{"compound": "pristine monoclinic ZrO₂(1̄11)", "system": "reacted B2H6 (rearranged), coverage 0.75 per nm²", "method": "r2SCAN on r2SCAN+rVV10 geometries", "remark": "other products may be lower", "change in the vacuum energy level from the adsorbate-free to the adsorbate-covered surface [eV]": 0.35}
{"compound": "low-cristobalite SiO₂(101) with surface Si–CH₃ species at an areal density of 4.9 nm⁻²", "system": "intact adsorbed AlMe2Cl, coverage 0.61 per nm²", "method": "r2SCAN on r2SCAN+rVV10 geometries", "change in the vacuum energy level from the adsorbate-free to the adsorbate-covered surface [eV]": 0.55}
{"compound": "β-Si₃N₄ (0001) facet functionalized with NH₂ at 6.0/nm² and NH at 6.0/nm²", "system": "adsorbed product of the step N-H* + N-Si(SiCl3)Cl2* → (N)2Si(SiCl3)Cl* + HCl (earlier: Si2Cl6 binds at N-H and loses Cl as HCl; SiCl3 = trichlorosilyl), coverage 0.67 per nm²", "method": "r2SCAN on r2SCAN+rVV10 geometries", "remark": "the product may have lower forms", "change in the vacuum energy level from the adsorbate-free to the adsorbate-covered surface [eV]": 1.57}
{"compound": "AlN(0001) with 75% NH₂ and 25% NH₃ on the top-layer Al sites", "system": "intact adsorbed AlMe2Cl, coverage 1.00 per nm²", "method": "r2SCAN on r2SCAN+rVV10 geometries", "remark": "the slab has an unscreened polarization field", "change in the vacuum energy level from the adsorbate-free to the adsorbate-covered surface [eV]": 1.52}
{"compound": "bare, unpassivated (0001) surface of the α polymorph of Al₂O₃", "system": "reacted SiH3Cl (split into SiH3 (on O) and Cl (on Al)), coverage 0.73 per nm²", "method": "r2SCAN on r2SCAN+rVV10 geometries", "remark": "other products may be lower", "change in the vacuum energy level from the adsorbate-free to the adsorbate-covered surface [eV]": 0.79}
{"compound": "fluorinated (1̄11) facet of m-HfO₂ (θ_F = 18.3 nm⁻²)", "system": "intact adsorbed SiMe2(NMe2)2, coverage 0.76 per nm²", "method": "r2SCAN on r2SCAN+rVV10 geometries", "remark": "the surface is metastable, as it has a lower form; a bond of the surface opens", "change in the vacuum energy level from the adsorbate-free to the adsorbate-covered surface [eV]": -2.75}
{"compound": "bare Si(100), with buckled dimers (p(2×2))", "system": "intact adsorbed SO2, coverage 0.85 per nm²", "method": "r2SCAN on r2SCAN+rVV10 geometries", "change in the vacuum energy level from the adsorbate-free to the adsorbate-covered surface [eV]": 0.16}
{"compound": "clean (100) surface of germanium with p(2×2) ordering of buckled dimers", "system": "reacted trisilylamine (split into H8NSi3 (on Ge) and H (on Ge)), coverage 0.78 per nm²", "method": "r2SCAN on r2SCAN+rVV10 geometries", "remark": "other products may be lower", "change in the vacuum energy level from the adsorbate-free to the adsorbate-covered surface [eV]": -0.44}
{"compound": "hydroxyl-terminated hexagonal La₂O₃(0001) with a surface OH density of 10.0 nm⁻²", "system": "adsorbed product of the step O-H* + MoO2Cl2 → O-MoO2Cl* + HCl, coverage 0.83 per nm²", "method": "r2SCAN on r2SCAN+rVV10 geometries", "remark": "one of several forms of this termination; the surface is metastable, as it has a lower form; the product may have lower forms", "change in the vacuum energy level from the adsorbate-free to the adsorbate-covered surface [eV]": 1.28}